Calculated properties

compound & space group & system & method & average surface formation energy [J/m2] & mean direction-averaged surface stress (tensile positive) [N/m] \\
\hline
V6ZnAl5 & Immm & (011) surface, ending in Zn over V and, on the other side, ending in V over Al and V & r2SCAN & 2.21 & 0.8 \\
LaAgAs2 & Pbcm & (010) surface, ending in half a plane of La over La and 2 As and, on the other side, ending in half a plane of La over 4 As & r2SCAN & 1.18 & -0.8 \\
(100)-oriented Heusler Pd$_2$HfSn surface & - & HfSn-terminated, with 2 Pd beneath and, on the other side, terminated by 2 Pd, with HfSn beneath & r2SCAN & 1.64 & 2.3 \\
(111)-oriented full-Heusler Co$_2$FeAl surface & - & terminated by a half layer of Co, with Al beneath and, on the other side, terminated by a half layer of Co, with Fe beneath & r2SCAN & 2.90 & 1.4 \\